First-principles data

compound & symmetry & system & theory & remark & work function φ [eV] \\
\hline
(100)-oriented Ta$_{2}$NbMo$_{5}$ surface & I4/mmm, no. 139 & 4.5 Å thick layer & HSE06 & - & 4.54 \\
Au$_{8}$Ag$_{3}$ & - & (100)-cut slab, slab thickness ca. 13 Å, Miller indices {510} in the underlying cubic lattice, Pt substitution at the outermost Au positions & HSE06 & - & 4.96 \\
(100)-oriented Fe$_{5}$Ga surface & Cmmm, no. 65 & 3.9 Å thick layer & HSE06 & - & 4.41 \\
(110)-oriented TiNi$_{2}$Cu surface & P4/mmm, no. 123 & 4.3 Å thick layer & vdW-DF3-opt1 & - & 4.68 \\
(110)-oriented ZrAu$_{2}$Ga surface & Fm-3m, no. 225 & 11.6 Å thick layer & r2SCAN & - & 4.59 \\
(101)-oriented Zr$_{4}$AuGe surface & P4/mcc, no. 124 & 4.2 Å thick layer & LDA & - & 3.59 \\
(110)-oriented Co$_{4}$NiIn$_{5}$ surface & P4/mmm, no. 123 & 8.7 Å thick layer & PBEsol & - & 4.62 \\
(010)-oriented Y$_{6}$GaTe$_{5}$ surface & C2/m, no. 12 & 19.2 Å thick layer & r2SCAN & - & 2.88 \\
(10-10)-oriented Y$_{3}$PtIn$_{3}$Sn$_{2}$ surface & P-62m, no. 189 & 19.5 Å thick layer & HSE12s & - & 3.44 \\
(010)-oriented Ti$_{3}$Ru$_{3}$Ni$_{2}$Al$_{2}$ surface & Amm2, no. 38 & 8.3 Å thick layer & PBEsol & - & 4.61 \\
Sc$_{2}$Sb & - & (101)-cut slab, ca. 7 Å thick, outermost scandium exchanged for yttrium & v2-sregTM & - & 3.19 \\
(010)-oriented Hf$_{3}$Rh$_{2}$PdGaAl$_{2}$ surface & Amm2, no. 38 & 18.6 Å thick layer & TASK & - & 3.83 \\
In$_{2}$S$_{2}$Se & - & Se-site Sb in a sheet, Sb doping level: 25% & PBEsol+D3(BJ) & doubtful & 5.93 \\
(11-20)-oriented Ta$_{2}$Nb$_{2}$CN surface & P3m1, no. 156 & 9.3 Å thick layer & BEEF-vdW & - & 3.81 \\
(001)-oriented Pd$_{5}$Ag$_{2}$ surface & C2/c, no. 15 & 3.6 Å thick layer & HSE06 & - & 4.55 \\
(11-20)-oriented CoNiCu$_{2}$ surface & P-6m2, no. 187 & 7.4 Å thick layer & HISS & doubtful & 4.25 \\